Simulation summary

Crystal	Space group	System	Theory	Remark	Result
amorphous In-Ga-Zn oxide (In:Ga:Zn = 1:1:4)	-	O atom (bonded to 2 In, 1 Ga and 1 Zn at 1.83 to 2.35 Å), defect-free, quenched sample 2	r2SCAN with semicore states	such values missed their lab check; a learned potential made the glass	¹⁷O NMR quadrupolar coupling parameter C_Q -2.58 MHz
perovskite cell of 8 CaTiO3 units with 2 of its titanium atoms replaced by zirconium	-	one SQS supercell, lattice and ions fully relaxed	HSE06 on r2SCAN+rVV10 geometries	not checked against measurements	relative energy ΔE referenced to 0.75 perovskite CaTiO3 and 0.25 perovskite CaZrO3 62.3 meV per formula unit
O2-on-Se defect in unsupported monolayer InSe	-	-	r2SCAN+rVV10+SOC	such values missed their lab check	E(+2/+1) - E_VBM -0.97 eV; E_CBM - E(+2/+1) 3.01 eV; charge-state transition energy E(+2/+1) on the absolute vacuum scale -7.21 eV; E(+1/0) - E_VBM -0.24 eV; E_CBM - E(+1/0) 2.29 eV; charge-state transition energy E(+1/0) on the absolute vacuum scale -6.48 eV
hydrogen at the coincidence-lattice interface of copper (111) with the nitrogen-terminated (0001) face of WC-type TaN	-	areal solute density 1/0.66 nm⁻², commensurate 4:3 surface cells, θ = 30°, ε(TaN) = -0.6%, -0.6%	RPBE	the same calculation in r2SCAN missed its lab check; an idealized interface, with no sites tried inside the TaN; the fracture surfaces are metastable	effect of solute on work of separation, per solute atom, Rice-Wang (positive = cohesion-enhancing, negative = embrittling), Cu-side fracture surface carrying the solute -0.67 eV
gaseous InCl(NMe2)2	-	name: chlorobis(dimethylamido)indium	binary-encounter-Bethe (BEB) theory on Hartree-Fock orbitals with an ωB97M-V threshold	not checked against measurements	electron-impact ionisation rate coefficient for Maxwellian electrons at kT = 2 eV 6.7e-16 m³/s; electron-impact ionisation rate coefficient for Maxwellian electrons at kT = 3 eV 4.7e-15 m³/s; electron-impact ionisation rate coefficient for Maxwellian electrons at kT = 5 eV 2.9e-14 m³/s; electron-impact ionisation rate coefficient for Maxwellian electrons at kT = 10 eV 1.5e-13 m³/s
gas-phase reaction In(dmp)3 → In(dmp)2 + dmp	-	dmp: 3-dimethylaminopropyl	ωB97M-V//PBE0-D3(BJ)	not checked against measurements	BDE_298 279.7 kJ mol⁻¹; ΔrG (298 K, 1 bar) 209 kJ mol⁻¹; ΔrG (500 K, 1 bar) 159 kJ mol⁻¹; ΔrG (700 K, 1 bar) 110 kJ mol⁻¹
clean (0001) facet of Ru	-	reaction HfCl4 → HfCl3* + Cl* at a full inhibitor layer of pentanenitrile (bound by BuCN → C5H8N* + ½ H2; 2.5 per nm²), less one molecule per cell,, A = 1.57 nm² per cell	r2SCAN+rVV10	other bonds change too	TS bond length of the reacting Hf–Cl pair 2.93 Å; TS bond length of the reacting Cl–Ru pair 2.85 Å
Cl/Si(100)-(2×1) (two Cl per dimer, one on each atom)	-	one impact of a neutral 15 eV Ar atom, incident along the normal, aimed at a point 0.1 Å from the highest Si atom, on a line that passes 0.75 Å from Cl 1.9 Å above the top and 0.10 Å from Si at the top, slab at 0 K, depths below the host's highest atom, negative above it	r2SCAN molecular dynamics	one trajectory, not a mean	distance from the projectile to the nearest atom at 1.3 fs 3.67 Å; distance from the projectile to the nearest atom at 8.9 fs 3.04 Å; distance from the projectile to the nearest atom at 16.6 fs 2.43 Å; distance from the projectile to the nearest atom at 25.1 fs 1.93 Å; distance from the projectile to the nearest atom at 29.3 fs 1.86 Å; distance from the projectile to the nearest atom at 38.8 fs 2.25 Å
P21/c monoclinic Hf0.5Zr0.5O2 with 6.25% La and 6.25% Al cation-site substitution and 3.12% compensating O-site vacancies	-	fully relaxed, single Hf14Zr14La2Al2O62 SQS	DFT-PBEsol	not checked against measurements; the polar phase is strongly distorted	ΔE vs. Pca2_1 -27.8 meV per formula unit
monoclinic HfO2	P21/c, No. 14	Mo interstitial, -3 charge state, S = 1/2, symmetry close to C1	r2SCAN on HSE06 geometries	this charge is never the stable one	summed spin population Σρ(Hf) 0.22 electrons; summed spin population Σρ(Mo) 0.49 electrons; summed spin population Σρ(O) 0.29 electrons
amorphous phase of InGaZnO4 (3 K/ps quench)	-	Zn atom (neighbours O at 1.97, 2.02, 2.04 and 2.06 Å; nearest metal Zn at 2.80 Å; 4.6 Å from the defect) at an O vacancy (charge +1; the missing O was bonded to 1 Ga and 3 Zn; nearest metals Ga at 1.8 Å, Zn at 2.1 Å, Zn at 2.9 Å, Zn at 3.1 Å and Ga at 3.3 Å)	HSE06 on r2SCAN geometries	not checked against measurements; a learned potential made the glass; it may ionize in a larger cell; the isotropic part lacks core polarization; this form is never the stable one in HSE06	isotropic ⁶⁷Zn hyperfine coupling constant 14.0 MHz; principal ⁶⁷Zn hyperfine coupling constant of smallest magnitude 13.3 MHz; principal ⁶⁷Zn HFCC (middle in magnitude) 13.6 MHz; principal ⁶⁷Zn HFCC (largest in magnitude) 15.0 MHz
amorphous In-Ga-Zn oxide (In:Ga:Zn = 1:4:1)	-	O atom (bonded to 2 Ga and 1 Zn at 1.82 to 2.01 Å), defect-free, quenched sample 2	LAK on r2SCAN geometries	such values missed their lab check; a learned potential made the glass	¹⁷O NMR quadrupolar coupling parameter C_Q 4.68 MHz
amorphous indium gallium zinc oxide with an atomic ratio of In:Ga:Zn = 1:3:2	-	O atom (neighbours Ga at 1.83 Å (which has 4 O), Ga at 1.87 Å (4 O), In at 2.30 Å (6 O)), quenched structure 3, no defects	HSE06 ΔSCF on r2SCAN geometries	not checked against measurements; a learned potential made the glass	O 1s core-level shift (CLS) from the mean O binding energy in the pristine film 0.09 eV
Co	Fm-3m, No. 225	freestanding 0.49 nm thick membrane with (110) surface orientation, made, [1-10] transport, 4 ML slab, 300 K	DFT-PBEsol	not checked against measurements	G_ball/W (ΔEF = -0.2 eV) 9.77 G₀/nm; G_ball/W (ΔEF = -0.1 eV) 9.93 G₀/nm; G_ball/W (ΔEF = +0.1 eV) 9.25 G₀/nm; G_ball/W (ΔEF = +0.2 eV) 9.65 G₀/nm
solid Al2(OtBu)6	-	molecular crystal, space group P-1, 1 formula unit per primitive cell, hypothetical packing copied from the In analogue, an ordered model of a disordered crystal	rev-vdW-DF2	-	ρ_calc 1.096 g cm⁻³; wavenumber of the softest optical mode at Γ 37 1/cm
the gas-phase ion-pair formation e⁻ + Ir(MeCp)(CO) → Ir(CO)⁺ + MeCp⁻ + e⁻	-	-	B2GP-PLYP-D3(BJ)//ωB97X-D3(BJ)	not checked against measurements; a ground state's spin is unsure	thermochemical threshold at 0 K 10.38 eV
a-In-Ga-O (cation ratio In:Ga = 3:1)	-	O atom (bonded to 3 In at 2.06 to 2.10 Å), quenched structure 4, no defects	HSE06 on r2SCAN geometries	such values missed their lab check; a learned potential made the glass	¹⁷O NMR quadrupolar coupling parameter C_Q 4.74 MHz
beta-Si3N4	P63/m, No. 176	complex formed by substitutional P on the Si site and substitutional P on the Si site, charge +1, spin 1/2, about C1 symmetry, nucleus: N with 1 P at 1.69 Å and 2 Si at 1.72 to 1.76 Å, 1.69 Å from the atom with the most spin	r2SCAN on HSE06 geometries	this charge is never the stable one; in a test radical the isotropic part was over 25% off the all-electron value	isotropic part of the nitrogen-14 hyperfine tensor 52.6 MHz; nitrogen-14 anisotropic hyperfine parameter (A∥ − a)/2 4.44 MHz
the reaction CH2CO* → CH2* + CO* on Ir(111)	-	-	rev-vdW-DF2	-	breaking C–C bond length in the transition state 1.65 Å; magnitude of the TS imaginary frequency with the slab atoms held fixed 256 1/cm; q_ads(TS), net Bader charge -0.21 e; ZPE correction to Ea,fwd -0.06 eV
rock salt GaN with O on 6.25% of the anion sites and compensating vacancies on 2.08% of the cation sites	-	stress-free, Ga47N45O3 cell	HSE06 on r2SCAN+rVV10 geometries	the same calculation in r2SCAN+rVV10 missed its lab check	total energy relative to the wurtzite structure 898.1 meV per formula unit
gaseous Ru(allyl)	-	name: (allyl)ruthenium	r2SCAN-D4//ωB97X-D3(BJ)	not checked against measurements; a ground state's spin is unsure; lacks the spin-orbit correction; not a one-electron transition, so may not be a spectrum's first strong band	anion VDE 0.48 eV
defect-pyrochlore KNbO3	-	stress-free, space group Cc	r2SCAN+rVV10	not checked against measurements; the defect-pyrochlore cell's phonons weren't tested	smallest of the lattice parameters a, b and c 10.571 Å; middle value of the three lattice constants 10.576 Å; maximum lattice parameter 10.586 Å; volume per f.u. 73.97 Å^3; maximum atomic offset with respect to the ideal structure 0.13 Å
cyclo[C(CH2CH3)(SiCl)CHCHCHCH](ads) → cyclo[C(CH2CH3)(Si)CHCHCHCH](ads) + Cl(ads) on the Ni-terminated (100) surface of δ-Ni2Si, indexed with b < a < c	-	-	optB88-vdW//rev-vdW-DF2	the same calculation in rev-vdW-DF2 missed its lab check	forward activation barrier from the adsorbed reactant 0.44 eV
gaseous Si(CH2Ph)F2	-	name: (benzyl)difluorosilicon	ωB97M-V//ωB97X-D3(BJ)	not checked against measurements	adiabatic IP (cation undergoes rearrangement) 6.66 eV